With r2SCAN meta-GGA, we obtain for Pt12ScY3 [P4/mmm, tetragonal] a Pt–Pt nearest-neighbor distance of 2.80 Å, a minimum Sc–Pt interatomic distance of 2.80 Å and a minimum Y–Pt interatomic distance of 2.88 Å.
Calculations on AlCoGaO4 [P4122, tetragonal] with r2SCAN+U yield a minimum Al–O interatomic distance of 1.92 Å, a minimum Co–O interatomic distance of 1.97 Å and a minimum Ga–O interatomic distance of 1.99 Å.